Computed values

compound, system, method, remark, result
gas-phase DEA reaction OsOCl + e⁻ → OsO⁻ + Cl, -, ωB97M-V//ωB97X-D3(BJ), not checked against measurements, 0 K thermochemical threshold energy 2.56 eV
clean Ru(0001) surface versus an a-HfO2 surface with 6.7 OH groups per nm², "initial uptake of tricarbonyl(trimethylenemethane)ruthenium after the inhibitor acetic acid (100 Pa; a layer with a one-molecule gap in each cell wherever it stays), 10 Pa precursor partial pressure", transition-state theory on r²SCAN+rVV10 (no better than guessing on published processes), "this method missed its lab check on sticking probabilities; first steps on ideal surfaces, not a film's selectivity; one patch of a glass that a learned potential made; the limits are for a further step that takes 1 s or no time; this approach missed its lab check on selectivity; uptake on HfO2 may be too high; uptake on Ru(0001) is rough", "lower limit of log_10[R_uptake(Ru(0001))/R_uptake(HfO2)] at 150 °C -5.1; lower limit of log_10[R_uptake(Ru(0001))/R_uptake(HfO2)] at 250 °C -4.0; lower limit of log_10[R_uptake(Ru(0001))/R_uptake(HfO2)] at 350 °C -3.3; upper limit of the common logarithm of the uptake rate on Ru(0001) divided by that on HfO2, 150 °C -2.3; upper limit of the common logarithm of the uptake rate on Ru(0001) divided by that on HfO2, 250 °C -2.0; upper limit of the common logarithm of the uptake rate on Ru(0001) divided by that on HfO2, 350 °C -1.8"
melt-quenched amorphous InGaZnO4 (quench rate 270 K/ps), "Ga atom (bonded to 4 O; 3.50 Å from the defect) at interstitial H (charge -1; as a hydroxyl; nearest metals Zn at 2.4 Å, Zn at 2.5 Å, Ga at 2.5 Å, Zn at 2.9 Å and Zn at 3.1 Å)", r2SCAN, "not checked against measurements; a learned potential made the glass; metals trap two of the electrons, and in HSE06 such forms are almost never as stable as charge +1; without the cell's charged background, about 0.2 eV higher per unit of positive charge; with the core hole its sign may differ", initial-state Ga 1s core-level binding energy shift relative to the Ga average in the defect-free film -0.02 eV; change in the atom's initial-state Ga 1s binding energy on introducing the defect 0.17 eV
monoclinic ZrO2(-111) hydroxylated to 4.5 bridged OH groups/nm², "C atom (bonded to 2 H, C and S) of intact adsorbed EtSH, adsorbed at an areal density of 0.75/nm²", PBEsol ΔSCF on r²SCAN+rVV10 geometries, "its lab check passed, but had no case like this; at best metastable, as a reacted form is lower", "EB(C 1s) (adsorbate-free surface E_vac = 0, calibrated to one experimental line) 290.38 eV"
"H adsorbed on clean Si(100)-p(2×2) with tilted dimers, 5.1 atoms/nm²", surface area of 1.18 nm² per cell, r²SCAN+rVV10, this method missed its lab check on level shifts, "shift of the vacuum level from the unmodified surface, relative to the potential deep in the slab -0.31 eV"
clean (110) surface of RuAl, "C atom (bonded to 2 H, C and Al, and to Ru of the surface; C-C 1.53 Å, C-Al 2.20 Å, C-surface Ru 2.32 Å) of intact adsorbed AlEt3, adsorbed at an areal density of 1.00/nm²", r²SCAN ΔSCF on r²SCAN+rVV10 geometries, "its lab check passed, but had no case like this", "binding energy of the C 1s photoemission line (zero at the Fermi level, calibrated using one measured line) 284.06 eV"
non-crystalline In-Zn oxide of metal composition In:Zn = 2:1, "In atom (bonded to 5 O at 2.09 to 2.24 Å), pristine structure from quench run 2", r2SCAN, "such values missed their lab check, which had only other elements; a learned potential made the glass; the sign means little, as η is near 1", ¹¹⁵In NQCC (C_Q) -86 MHz; asymmetry parameter of the nuclear quadrupole interaction 0.98
amorphous Ga2O3, "Ga atom (bonded to 4 O; 3.48 Å from the defect) at interstitial H (charge -1; as H on metal; nearest metals Ga at 1.6 Å, Ga at 1.7 Å, Ga at 2.5 Å, Ga at 2.6 Å and Ga at 3.2 Å)", r2SCAN, "not checked against measurements; a learned potential made the glass; usually not the lowest form at this charge; without the cell's charged background, about 0.2 eV higher per unit of positive charge; with the core hole its sign may differ", initial-state Ga 1s core-level binding energy shift relative to the Ga average in the defect-free film 0.28 eV; change in the atom's initial-state Ga 1s binding energy on introducing the defect -0.30 eV